{"compound": "gas-phase ligand exchange SiH3N(CH3)2 + Zn(C2H5)2 → SiH3CH2CH3 + Zn(N(CH3)2)(C2H5)", "method": "r²SCAN-D4//ωB97X-D3(BJ)", "remark": "not checked against measurements", "enthalpy of activation at 298 K (singlet pathway, from separated reactants) [kJ mol⁻¹]": 56.6}
{"compound": "amorphous indium gallium oxide (2:1 In:Ga) with one O replaced by F", "system": "on a threefold-coordinated O site with Ga (1.92, 1.94 Å) and In (2.06 Å) neighbors in the pristine host", "method": "DFT-r2SCAN", "remark": "a learned potential made the glass; not checked against measurements; one site in one model; includes a lasting rearrangement of the glass; in a larger cell the conduction band may take its electrons", "trap depth E_c − E_t (+1/-1) [eV]": -1.42}